Computed values

We ran G0W0 with spin-orbit coupling on YPb2SbO6 (R3, #146) and found that its calculated Eg is 4.25 eV.
When TiThYRbO6 (P4/nmm, #129) is calculated with DFT-HSE06, the calculated Eg is 3.25 eV.